DFT results

Task: estimate the r2SCAN-L result for gold replacing molybdenum in trigonal molybdenum hemicarbide (space group P-31m, #162) (sublattice concentration 1/18).
Answer: electronic DOS in a window of about ±0.4 eV centered on the Fermi energy 0.611 states/eV per atom

Task: estimate the r2SCAN meta-GGA result for a neutral zirconium monovacancy (7-fold site) in hexagonal Pb3Zr5Sb (space group P63/mcm, #193) (simulation box of 36 atoms).
Answer: electronic DOS in a window of about ±0.4 eV centered on the Fermi energy 0.558 states/eV per atom